Simulation summary

Formula & System & Method & Remark & Harmonic wavenumber (intensity-weighted mean) [cm-1] & Harmonic wavenumber with D in place of H [cm-1] \\
\hline
hydroxylated α-cristobalite SiO$_{2}$(101) (single silanols, 4.9 OH/nm²) & band of the Si-O stretch of OH bonded to Si (mixed with the motion of the slab's own bonds; 3 modes per cell) at the reacting site before the step O-HfBr3* + H2O → O-HfBr2(OH)* + HBr (earlier: HfBr4 binds at O-H and loses Br as HBr), 1.6 nm² supercell & r²SCAN+rVV10 & such values missed their lab check in r2SCAN+rVV10 & 970 & 944 \\